Calculations on tetragonal SrCd$_3$Ge (I4mm, No. 107) with DFT (r2SCAN) yield a formation energy of -0.37 eV per atom.
Calculations on RbLiTe (P4/nmm) with DFT (r2SCAN) yield a formation energy of -1.25 eV per atom.
Calculations on cubic ZrOs$_2$ (Fd$\bar{3}$m, No. 227) with DFT (r2SCAN) yield a formation energy of -0.37 eV per atom.
With r2SCAN+rVV10, we obtain for hexagonal CsTa₃Te₃ (#176) a formation energy of -0.48 eV per atom.
With DFT (r2SCAN), we obtain for shandite-type Ni$_3$Tl$_2$S$_2$ a formation energy of -0.34 eV per atom.
Calculations on monoclinic Cs$_2$PbSe$_2$ (C2/c, No. 15) with DFT (r2SCAN) yield a formation energy of -1.09 eV per atom.
With r2SCAN+rVV10, we obtain for PbBi2O6 (P-31m) a formation energy of -1.04 eV per atom.
With DFT (r2SCAN), we obtain for LiRu (Pm-3m) a formation energy of 0.57 eV per atom.
Calculations on tetragonal Na$_{13}$Ca$_3$C$_2$P$_2$ (P4/mmm, No. 123) with DFT (r2SCAN) yield a formation energy of -0.21 eV per atom.
Calculations on hexagonal LaAuSb (P$\bar{6}$m2, No. 187) with r2SCAN+rVV10 yield a formation energy of -1.05 eV per atom.
Calculations on rhombohedral YbNbN$_2$ (R$\bar{3}$m, No. 166) with DFT (r2SCAN) yield a formation energy of -1.56 eV per atom.
With r2SCAN+rVV10, we obtain for monoclinic Tl$_4$GeS$_4$ (Cc, No. 9) a formation energy of -0.50 eV per atom.